Calculated properties

Crystal & Space group & Method & Remark & Bulk modulus [GPa] \\
\hline
calcium indium germanide CaInGe & C2/m & PBEsol & - & 49 \\
lanthanum zirconium cobalt germanide LaZrCo$_{2}$Ge$_{2}$ & P$\bar{3}$m1 & SevenNet-0 (machine-learned potential) & - & 95 \\
barium scandium titanium oxide Ba$_{2}$ScTiO$_{6}$ & Fm$\bar{3}$m & LDA & - & 165 \\
ordered Al$_{0.5}$Ga$_{0.5}$As$_{0.5}$Sb$_{0.5}$ & Cc & LDA & - & 64 \\
AlPt2Si2 & C2/m & PBEsol & - & 163 \\
NiGe$_{2}$ (nickel digermanide) & Fm$\bar{3}$m & SevenNet-0 (machine-learned potential) & - & 100 \\
AgIn$_{2}$AsS$_{2}$ & I$\bar{4}$m2 & LDA & - & 68 \\
intermetallic ZrNiCuAl & F$\bar{4}$3m & PBEsol & - & 155 \\
ordered HfS$_{1.75}$Te$_{0.25}$ & Pm & rVV10 & - & 36 \\
intermetallic RhIn$_{2}$ & Fm$\bar{3}$m & BEEF-vdW & - & 83 \\
K$_{2}$CdThTe$_{3}$S & Pm & PBEsol & - & 20 \\
Mg$_{3}$GeS$_{4}$ & I$\bar{4}$2m & SevenNet-0 (machine-learned potential) & doubtful: the cell is unstable against strain in DFT & 44 \\
hafnium niobium carbide HfNbC & Fmmm & PBEsol & - & 224 \\
intermetallic SrYIr$_{4}$ & F$\bar{4}$3m & PBEsol & - & 192 \\
B$_{5}$N$_{4}$As & I$\bar{4}$ & r2SCAN & - & 293 \\
CuGa$_{3}$Sb$_{2}$Se$_{2}$ & P$\bar{4}$m2 & PET-OMat-S (machine-learned potential) & - & 50 \\